CaNb2Ru3 (P4/mmm) by r²SCAN -> formation energy per atom -0.24 eV per atom
La3SbSe6 (Cmc21) by r²SCAN+rVV10 -> first-order pressure coefficient of the electronic gap -83.3 meV/GPa, calculated dE_g/d ln V 3.92 eV, bulk modulus 47.1 GPa
tetragonal Cs2RbMn2Br7 (I4/mmm, no. 139) by r²SCAN+U+rVV10 -> in-plane electron effective mass m*ab 0.33 mₑ, electron m* (∥ c) 1.1 mₑ
trigonal TlGaMo2O8 (P-3m1, no. 164) by r²SCAN -> me* (DOS) 9.4 mₑ, NC (300 K) 7.2e+20 cm^-3, energy separation to the next conduction band 0.04 eV, hole effective mass 2.8 mₑ, mdh* 5.7 mₑ, effective DOS Nv (T = 300 K) 3.4e+20 cm^-3
LiSiBS4 (I-4) by r²SCAN -> atomic volume 18.3 Å³ per atom
monoclinic Ag3BiCd2O6 (C2/m, no. 12) by r²SCAN -> elastic modulus c46 0.8 GPa
monoclinic PtAuZn4 (C2/m, no. 12) by r²SCAN -> Pt 5d partial density of states at the Fermi level per eV per Pt atom 0.25, Au 5d partial density of states at the Fermi level per eV per Au atom 0.059, Zn 3d partial density of states at the Fermi level per eV per Zn atom 0.007
tetragonal WRu3Ga2 (P4/mmm, no. 123) by r²SCAN -> CIELAB lightness 78, a* value 1, b* value -1, chroma (C*ab) 2